DFT results

Formula  Space group  Case  Functional  Remark  Result
MgRh2PtB  P4/mmm  neutral Rh-on-Mg antisite, 30-atom cell  r²SCAN  -  mean outward shift of the defect site's first shell of neighbours -0.068 Å; largest shift of a host atom 0.208 Å
ordered PtSn0.25Ge0.75Se  P1  -  GGA-PBEsol  doubtful: the gap is so narrow that the bands may be inverted  hole mass (harmonic mean over directions) 0.292 m_e
Ta5Ga3 intermetallic  -  (100) film, with a thickness of about 10 Å  r²SCAN  -  work function 4.45 eV
zinc-blende CSn  -  -  GGA-PBEsol  -  volume 15.9 Å³/atom
ordered Si0.5Ge0.5  P1  Va(Ge)⁰ (site 2 of 7), periodic cell with 28 atoms  r²SCAN  doubtful: a label or description may not fit the structure that was computed  mean outward shift of the defect site's first shell of neighbours -0.618 Å
lanthanum cobalt aluminum silicide (La3CoAl3Si2)  P-62m  (10-10) facet, 6.1 Å thick film  r²SCAN  -  surface energy 1.10 J/m2
Mg13Mn intermetallic  C2/m  -  rMS-RPBEl  not the ground state  density of states within about 0.4 eV of the Fermi level 0.448 states/eV per atom; spin polarisation near the Fermi level -17.52 %; largest spin moment on one atom 3.705 μB
ZrPdAg intermetallic  P6_3/mmc  -  GGA-PBEsol  -  elastic constant C33 207.6 GPa; elastic constant C44 30.77 GPa; Poisson's ratio (Hill average) 0.402; longitudinal speed of sound in a polycrystal 4.439 km/s; transverse speed of sound in a polycrystal 1.801 km/s; elastic Debye temperature 233.5 K
lutetium bismuth oxide (Lu3BiO3)  C2/m  Sn(Bi), 1/4 substitution  HSE  -  calculated gap between filled and empty levels 0.000 eV
CN2Na2 (100)  C2/m  9.5 Å thick film  sX-LDA  -  calculated band gap 2.87 eV
gadolinium oxide (GdO2)  C2/m  (010) facet, 7.8 Å thick film  rMS-RPBEl  -  net moment 2.33 μB/atom
strontium platinum silver germanide (Sr2Pt3AgGe4)  C222  In(Ge) (site 3 of 3), 1/12 substitution  r²SCAN  -  lattice constant a 6.351 Å; lattice constant b 6.328 Å; lattice constant c 10.15 Å; mean distance from the doped site to its 5 nearest neighbours 2.766 Å; change in volume per atom 1.660 %